ωB97X-D3(BJ) predicts that the transition state for the gas-phase protolysis reaction Ga(CH₃)₃ + HBr → Ga(CH₃)₂Br + CH₄ (reaction path with 2S+1 = 1) has an interatomic distance R(Ga-C) of the cleaving bond of 2.09 Å, a MBO(Ga–C) for the breaking bond of 0.74, an interatomic distance R(H-Br) of the cleaving bond of 1.59 Å, a MBO(H–Br) for the breaking bond of 0.63, a r_Ga–Br (forming bond) of 2.74 Å and a forming-bond Ga-Br Mayer BO of 0.32.